First-principles data

InSbSe3 (R3m), ultrathin sheet, 1L nanosheet by PBEsol+D3(BJ) (remark: doubtful) → electron affinity 5.0 eV
HP3-silicon disulfide (110) surface, d_slab = 13.6 Å by PBEsol → surface energy 0.7 J/m2